## Ga6S7 (space group P3m1)
HSE06 results
calculated energy gap: 2.49 eV

## Cs2HfF6 (space group Fm-3m)
PBE0 results
calculated energy gap: 9.98 eV

## VO2F (space group Cc)
HSE06 results
calculated energy gap: 2.93 eV

## Cs6KAgO2 (space group P-6m2)
r²SCAN results
calculated energy gap: 0.39 eV